HISS predicts that an O vacancy near the interface of amorphous HfO2 on amorphous In2O3 (0.6 Å into the amorphous In2O3 from interface 1, at a site bonded to 1 Hf + 2 In) (remark: one site in one model; a metastable level in HSE06; the glass itself may hold the carrier; the same calculation in HSE06 missed its lab check) has a thermodynamic charge-state transition energy (+1/0) measured from the valence band top of amorphous In2O3 of 2.45 eV.